First-principles data

L10 CoNi | PBEsol | E$_{form}$: 0.0 eV per atom
TiPbCSn in P3m1 | MACE-MPA-0 (machine-learned potential) | E$_{form}$: 0.7 eV per atom
CuAgCl2 in P-4m2 | PBEsol | E$_{form}$: -0.4 eV per atom
Na$_2$Sr$_6$BiSbO$_{12}$ in R-3 | PBE+D3 (remark: doubtful: it includes the strain energy of another functional's geometry) | E$_{form}$: -2.5 eV per atom
Mn4CrO8 in C2/m | PBE+U | E$_{form}$: -2.0 eV per atom
Sc$_3$InN$_4$ in P4/mmm | r²SCAN | E$_{form}$: -1.6 eV per atom
CoRu in Pm-3m | PET-OMat-S (machine-learned potential) | E$_{form}$: 0.3 eV per atom
Sc$_2$InAlO$_6$ in R3 | PBE | E$_{form}$: -2.8 eV per atom
ZrPd$_2$NiGe$_4$ in Pm | RPBE (remark: doubtful: it includes the strain energy of another functional's geometry) | E$_{form}$: -0.3 eV per atom
Ga$_5$Sb$_4$As in R3m | PET-OMat-S (machine-learned potential) | E$_{form}$: -0.2 eV per atom
InGa3Al2N6 in Cm | PET-OMat-S (machine-learned potential) | E$_{form}$: -0.7 eV per atom
HfTiSi4 in Amm2 | PBEsol | E$_{form}$: -0.7 eV per atom
BaSr$_3$F$_8$ in Pm-3m | PBE | E$_{form}$: -3.9 eV per atom
W$_3$ZrN$_4$ in P3m1 | PBEsol (remark: doubtful: it includes the strain energy of another functional's geometry) | E$_{form}$: -0.4 eV per atom
L12 Ni$_3$Fe | TPSS | E$_{form}$: -0.1 eV per atom
Fe$_6$SiO$_8$ in P6$_3$mc | PBE+U | E$_{form}$: -1.5 eV per atom
ZrWN$_2$ in P-6m2 | PBE | E$_{form}$: -0.9 eV per atom
RuWCN in Pmm2 | SevenNet-l3i5 (machine-learned potential) | E$_{form}$: 0.3 eV per atom
AgCu$_5$Sn$_2$ in Pm | PBEsol | E$_{form}$: 0.0 eV per atom
Ge2VAsS5 in P3m1, #156 | rVV10 | E$_{form}$: -0.5 eV per atom
Ta$_2$CN in Pmmm, Pmmm order | revTPSS (remark: doubtful: it includes the strain energy of another functional's geometry) | E$_{form}$: -0.8 eV per atom
GePbCSn in Pmm2 | PBEsol (remark: doubtful: it relaxed to a cell whose proportions differ from the given one's by over 8%) | E$_{form}$: 0.8 eV per atom
TiCrC$_2$ in R-3m | PBE (remark: doubtful) | E$_{form}$: -0.4 eV per atom
SrHfO$_2$F$_2$ in R3m | PBEsol (remark: doubtful: it includes the strain energy of another functional's geometry) | E$_{form}$: -3.6 eV per atom